DFT results

Task: estimate the r2SCAN result for AlZn2AuBa (Imm2).
Answer: V/N 22.5 Å³ per atom

Q: What does r2SCAN give for BaPd4In6 (P-6m2)?
A: The V/N is 21.6 Å³ per atom.

Task: estimate the r2SCAN result for AgAlSn (P21/m).
Answer: V/N 20.3 Å³ per atom

Task: estimate the r²SCAN+U result for NpU3Rb2O12 (C2/m).
Answer: V/N 19.9 Å³ per atom

Q: What does r2SCAN give for Al4RuFe3 (P4/mmm)?
A: The V/N is 12.7 Å³ per atom.

Task: estimate the r2SCAN result for Au2Mg7 (P-3m1).
Answer: V/N 19.9 Å³ per atom

Q: What does r2SCAN give for CuPtCa4 (C2/c)?
A: The V/N is 28.8 Å³ per atom.

Task: estimate the r2SCAN result for In11AgSr (C2/m).
Answer: V/N 26.8 Å³ per atom

Task: estimate the r2SCAN result for Ga9Mn2La3 (Immm).
Answer: V/N 19.9 Å³ per atom

Q: What does r2SCAN give for Al2YLa2 (Immm)?
A: The V/N is 28.5 Å³ per atom.

Task: estimate the r²SCAN+rVV10 result for Pu2Na3SbTe6 (C2/m).
Answer: V/N 32.1 Å³ per atom

Task: estimate the r2SCAN result for CuPtPdLa2 (P21/m).
Answer: V/N 22.9 Å³ per atom